DFT results

Task: estimate the r2SCAN+rVV10 on rev-vdW-DF2 geometries result for lone Fe atom on a substrate-free pristine 1H-NbS2 single layer (remark: this method missed its lab check; noisy, as this method makes the sheet falsely magnetic).
Answer: E_bind at the most favourable binding site, free-atom reference, positive when bound 4.32 eV and transition-state energy for penetration relative to the free atom -1.33 eV

Task: estimate the ωB97M-V//ωB97X-D3(BJ) result for the gas-phase dissociation 1,3-C4H6⁺ → CH2CHCCH2⁺ + H (parent molecule: 1,3-butadiene) (remark: not checked against measurements).
Answer: dissociation energy at 0 K 2.85 eV